DFT results

Compound & Symmetry & System & Theory & Remark & Result & observed \\
\hline
CaPtF$_{6}$ & R-3 & Sb incorporated on the Pt sublattice, 1 in every 4 substituted & HISS & doubtful: it relaxed to a cell whose proportions differ from the given one's by over 8% & calculated largest energy gap near the Fermi level 3.242 eV; calculated energy gap between occupied and unoccupied states 1.861 eV; total spin magnetic moment of the cell 1 μB; maximum site-projected spin moment 0.264 μB & - \\
Cs2ThBr5I & I4mm & - & HSE06 hybrid DFT & - & calculated largest energy gap near the Fermi level 4.863 eV; calculated energy gap between occupied and unoccupied states 4.863 eV & - \\
Na$_{4}$CdAs$_{2}$ & R-3m & - & DD-RSH-CAM & - & calculated largest energy gap near the Fermi level 1.462 eV; calculated energy gap between occupied and unoccupied states 1.462 eV & - \\
BaSr11Ti2O16 & Pmmm & - & WC & - & calculated largest energy gap near the Fermi level 2.901 eV; calculated energy gap between occupied and unoccupied states 2.901 eV & - \\
BaAs$_{2}$Te$_{2}$Se$_{6}$ & P-1 & neutral Se vacancy (next to 2 As), supercell size: 33 atoms & DD-RSH-CAM & doubtful & calculated largest energy gap near the Fermi level 0.661 eV; calculated energy gap between occupied and unoccupied states 0.661 eV & - \\
NiSO$_{4}$ & Cmcm & - & r2SCAN meta-GGA & not the ground state & calculated largest energy gap near the Fermi level 2.418 eV; calculated energy gap between occupied and unoccupied states 2.418 eV & - \\
Sb$_{2}$Se$_{2}$Te & R-3m & - & DD-r2SCANH & - & calculated largest energy gap near the Fermi level 0.608 eV; calculated energy gap between occupied and unoccupied states 0.608 eV & - \\
Sr4HfO6 & R-3c & neutral Sr vacancy (8-fold site), 44-atom cell & r2SCAN+D3(BJ) & - & calculated largest energy gap near the Fermi level 4.090 eV; calculated energy gap between occupied and unoccupied states 0.015 eV & - \\
Li$_{3}$UO$_{4}$ & I4/mmm & - & HSE06 hybrid DFT & doubtful & calculated largest energy gap near the Fermi level 3.438 eV & - \\
monoclinic AlNbO$_{4}$ & - & Cd incorporated on the Al sublattice, 1 in every 6 substituted & HISS & - & calculated largest energy gap near the Fermi level 2.958 eV; calculated energy gap between occupied and unoccupied states 2.675 eV; total spin magnetic moment of the cell 1 μB; maximum site-projected spin moment 0.750 μB & - \\
La$_{2}$Se$_{3}$ & R-3c & P incorporated on the Se sublattice, dopant: P, 16.7% & DD-RSH-CAM & doubtful & calculated largest energy gap near the Fermi level 1.409 eV & undoped La2Se3 (I-43d): band gap = 2.3 eV \\
Ac$_{3}$O$_{4}$I & P4/mmm & - & r2SCAN meta-GGA & - & calculated largest energy gap near the Fermi level 3.236 eV; calculated energy gap between occupied and unoccupied states 3.236 eV & - \\
Li$_{4}$HF$_{3}$ & Pm-3m & O incorporated on the F sublattice, 1 in every 12 substituted & B3PW91 & doubtful: the run may have ended in a false, metastable or unconverged electronic or spin state & calculated largest energy gap near the Fermi level 7.451 eV; maximum site-projected spin moment 0.447 μB & - \\
TeBr4 & P-1 & neutral Li interstitial, 30-atom cell & HSE06+D3(BJ) & doubtful & calculated largest energy gap near the Fermi level 1.227 eV & - \\
KCuSe & P6$_{3}$/mmc & - & B3PW91 & - & calculated largest energy gap near the Fermi level 1.674 eV; calculated energy gap between occupied and unoccupied states 1.674 eV & - \\
Nb$_{8}$FeCo$_{7}$Si$_{8}$ & P-4m2 & distant pair & GGA-PBEsol & - & calculated largest energy gap near the Fermi level 0.622 eV; calculated energy gap between occupied and unoccupied states 0.000 eV & - \\
Na$_{2}$PSe$_{3}$ & Cmce & S incorporated on the P sublattice, 1 in every 4 substituted & HSE06 hybrid DFT & - & calculated largest energy gap near the Fermi level 0.479 eV; calculated energy gap between occupied and unoccupied states 0.000 eV & - \\
Al$_{5}$PAsSb$_{3}$ & R3m & Zn incorporated on the Al sublattice (next to 3 P and 1 Sb), 1 in every 20 substituted & HSE06 hybrid DFT & - & calculated largest energy gap near the Fermi level 1.145 eV; calculated energy gap between occupied and unoccupied states 0.000 eV & - \\
LiHSe & Cc & neutral H vacancy, 72-atom cell & r2SCAN+rVV10 & - & calculated largest energy gap near the Fermi level 2.704 eV; calculated energy gap between occupied and unoccupied states 0.466 eV & - \\
CuAlTe$_{2}$ & I-42d & Mn incorporated on the Al sublattice, 1 in every 10 substituted & r2SCANh & doubtful: the step to a band edge, which was taken from another method's bands, may not hold here & calculated largest energy gap near the Fermi level 1.707 eV & undoped CuAlTe2 (I-42d): band gap = 2.06 eV (approximate) \\
HfPt$_{3}$S$_{3}$Se$_{5}$ & Cm & neutral Se vacancy (site 2 of 5), supercell size: 24 atoms & HSE06+D3(BJ) & doubtful: the run may have ended in a false, metastable or unconverged electronic or spin state & calculated largest energy gap near the Fermi level 0.631 eV; calculated energy gap between occupied and unoccupied states 0.000 eV & - \\
α-NiMoO$_{4}$ & C2/m & Ru incorporated on the Ni sublattice (site 1 of 2), 1 in every 4 substituted & DD-RSH-CAM & - & calculated largest energy gap near the Fermi level 2.732 eV; calculated energy gap between occupied and unoccupied states 2.732 eV; total spin magnetic moment of the cell 6 μB; maximum site-projected spin moment 1.825 μB & undoped NiMoO4 (C2/m): band gap = 2.2 eV \\
In$_{3}$Ga$_{2}$N$_{5}$ & I-4m2 & Al incorporated on the Ga sublattice, 1 in every 10 substituted & r2SCAN+D3(BJ)-ATM & - & calculated largest energy gap near the Fermi level 0.503 eV; calculated energy gap between occupied and unoccupied states 0.503 eV & - \\
K$_{3}$DyV$_{2}$O$_{8}$ & P-3m1 & - & HSE06 hybrid DFT & not the ground state; doubtful & calculated largest energy gap near the Fermi level 4.552 eV & - \\